DFT results

[r2SCAN+rVV10 with HSE06 band edges] 2H-WSe2, point defect B_Se, in the growth limit that most favours this defect: formation energy (EF = Eg/2) = 2.67 eV
[r2SCAN+rVV10 with HSE06 band edges] Ag2HgGeTe2S2 (space group C2), interstitial H, in the growth that favours it most: formation energy (EF = Eg/2) = 1.01 eV
[r2SCAN+rVV10 with HSE06 band edges] ZnBr2 (space group No. 142), point defect Al_Zn, in the growth limit that most favours this defect: formation energy (EF = Eg/2) = 0.05 eV
[r2SCAN with HSE06 band edges] Cu2CdGeSe3S (space group Cm), Sb on Ge's site, in the growth that favours it most: formation energy (EF = Eg/2) = 1.05 eV
[r2SCAN with HSE06 band edges] Cu2Al2TeS3 (space group No. 5), point defect v_Cu, in the growth limit that most favours this defect: formation energy (EF = Eg/2) = -0.03 eV
[r2SCAN with HSE06 band edges] InN, point defect O_N, in equilibrium with the competing phases the host would decompose into (remark: further charges may be stable; Its formation energy is below zero at every Fermi level, so either the crystal takes up this defect in bulk, or a competing phase that would limit it isn't listed): formation energy (EF = Eg/2) = -1.02 eV
[r2SCAN with HSE06 band edges] InAlP2 (space group No. 115), point defect v_Al, in the growth limit that most favours this defect: formation energy (EF = Eg/2) = 2.94 eV
[r2SCAN with HSE06 band edges] kesterite Ag2ZnGeS4, point defect H_i, in the growth limit that most favours this defect: formation energy (EF = Eg/2) = 1.43 eV